{"formula": "SiZrO₄", "sg": "#119", "case": "-1.2% (001) biaxial strain", "xc": "GW (G0W0@PBE)", "calculated minimum direct band gap [eV]": 5.299}
{"formula": "Sc₃YP₄", "sg": "#166", "xc": "optB88-vdW", "mean density of states in a window of roughly ±0.2 eV centred on E_F [states/eV per atom]": 0.120}
{"formula": "NbTa₂Si₆", "sg": "#21", "xc": "LDA", "ΔE_f [eV atom⁻¹]": -0.6}
{"formula": "SbNiTe₃", "sg": "#12", "case": "at 4.5 gigapascals", "xc": "r2SCAN+rVV10", "mean density of states in a window of roughly ±0.2 eV centred on E_F [states/eV per atom]": 0.459}